DFT results

## undercoordinated As atom with a dangling bond and back bonds to two Ga and one In near the interface between Al2O3 and (110) In0.5Ga0.5As, 1.0 Å into the In0.5Ga0.5As from interface 2, the lower (110) face of In0.5Ga0.5As against Al2O3, Fermi level at the VBM of In0.5Ga0.5As, against H2 molecules
DFT-r2SCAN results
remark: one site in one model; not checked against measurements
defect formation energy from the H-passivated site, charge state -1: -0.08 eV